Task: estimate the DFT-r2SCAN result for Ni2Pr2Sn in Immm, no. 71 (remark: metallic, and in good metals electrons carry most of the heat).
Answer: electronic thermal conductivity LσT at room temperature (Wiedemann–Franz) 13 W/(m K), Pugh's ductility index (B/G) 3.22, longitudinal wave velocity 3.84 km/s, shear wave velocity 1.80 km/s, average acoustic velocity 2.03 km/s, ΘD 216 K and glass limit of κ_lat 0.53 W/(m K)

Task: estimate the DFT-r2SCAN result for Y2Rh3Ge in R-3m (remark: metallic, and in good metals electrons carry most of the heat).
Answer: electronic thermal conductivity LσT at room temperature (Wiedemann–Franz) 27 W/(m K), Pugh's ductility index (B/G) 2.71, longitudinal wave velocity 5.02 km/s, shear wave velocity 2.50 km/s, average acoustic velocity 2.80 km/s, ΘD 320 K and glass limit of κ_lat 0.82 W/(m K)